First-principles data

Compound & Symmetry & Case & Functional & Remark & Result & expt. \\
\hline
HfZr$_4$O$_{10}$ & I4/m, #87 & -0.75% biaxial strain in the (001) plane & PET-OMat-S+D3(BJ) (machine-learned potential) & - & energy relative to the unstrained cell 2.349 meV/atom; mean in-plane stress, positive in tension -4.658 GPa & - \\
Cd$_2$ZnSe$_3$ & P3m1, #156 & -0.75% biaxial strain in the (11-20) plane & DFT (PBEsol) & - & electron effective mass 0.06 electron masses & - \\
wurtzite aluminium nitride & P6$_3$mc, #186 & +1% uniaxial strain along [0001] & DFT (PBE) & - & computed band gap 4.19 eV & unstrained AlN (hexagonal, P63mc): band gap 6.0 eV \\
Lu$_3$CuS$_3$Te$_2$ & P-62m, #189 & +3% biaxial strain in the (10-10) plane & DFT (LDA) & - & computed band gap 1.44 eV & - \\
AsGaN$_2$ & P3m1, #156 & - & MACE-MPA-0 (machine-learned potential) & - & elastic constant C11 179.0 GPa; elastic constant C12 108.9 GPa; elastic constant C13 10.70 GPa; elastic constant C33 45.20 GPa; elastic constant C44 -14.45 GPa & - \\
GeSi2N4 & Pm & -1.6% uniaxial strain along [001] & SevenNet-0+D3(BJ) (machine-learned potential) & - & energy relative to the unstrained cell 2.178 meV/atom; uniaxial stress, positive in tension -3.926 GPa & - \\
GaAlO$_3$ & R-3c, #167 & - & DFT (PBEsol) & without LO-TO splitting & highest zone-center phonon 711 cm⁻¹ & - \\
HgZnSSe & R3m & - & DFT (PBE) & - & bulk modulus 53 GPa & - \\
CrSi2 & P6422 & -2.25% biaxial strain in the (0001) plane, other dimensions held & DFT (LDA) & - & computed smallest direct gap 0.643 eV & unstrained CrSi2 (P6222): smallest direct gap 0.67 eV (optical absorption) \\
TiCoSi$_4$ & F222, #22 & at 20 GPa & rev-vdW-DF2 & - & density of states within about 0.2 eV of the Fermi level 0.643 states/eV per atom & - \\
silver chromium disulfide & P-3m1, #164 & on the lattice of NaCrS2 & HSEsol & - & magnetic moment 0.75 μB per atom & - \\
InPd2BiSb2 & R3m & - & PET-OMat-S (machine-learned potential) & - & formation energy -0.30 eV per atom & - \\
In$_2$GaPAs$_2$ & Imm2, #44 & +1.5% biaxial strain in the (100) plane & DFT (PBE) & without LO-TO splitting & highest zone-center phonon 297 cm⁻¹ & - \\
InGa2Sb3 & P63mc & - & revPBE & - & computed band gap 0.00 eV & - \\
PbTiO$_2$Se & P4/mmm, #123 & - & optB88-vdW & doubtful: it includes the strain energy of another functional's geometry & formation energy -1.82 eV per atom & - \\
Ru$_5$Mo$_3$ & R32, #155 & - & PET-OMat-S (machine-learned potential) & - & volume 14.8 Å³ per atom & - \\